Simulation summary

r²SCAN molecular dynamics predicts that a recoiling N atom in Si3N4 (β-Si3N4 structure, off the threefold axes, bonded to 3 Si, 182-atom cell at 0 K, kicked along [0.1 -0.05 -0.05 1], 38° from pointing at a bonded neighbour, on a line that passes 1.1 Å from the Si atom 1.4 Å ahead, one trajectory after a recoil of 20.6 eV) has a potential energy over the perfect crystal's (at 27.45 fs) of 15.41 eV, a potential energy over the perfect crystal's (at 40.28 fs) of 17.85 eV, a potential energy over the perfect crystal's (at 57.82 fs) of 17.01 eV, a potential energy over the perfect crystal's (at 89.27 fs) of 16.22 eV, a potential energy over the perfect crystal's (at 131.37 fs) of 14.75 eV and a potential energy over the perfect crystal's (at 194.53 fs) of 14.33 eV.
PBEsol on r²SCAN geometries predicts that the Si PKA in hexagonal SiC (space group P63mc, #186) (4H, [0.71 0.07 -0.78 1] PKA from one of the symmetry-inequivalent sites, CN = 4 (C), 192-atom box, 0 K, E_PKA = 67.5 eV, 22° off a NN direction, impact parameter b = 0.7 Å for C at 1.8 Å downrange, single run) (remark: not checked against measurements) has a potential energy over the perfect crystal's (at the trajectory's highest frame) of 48.15 eV.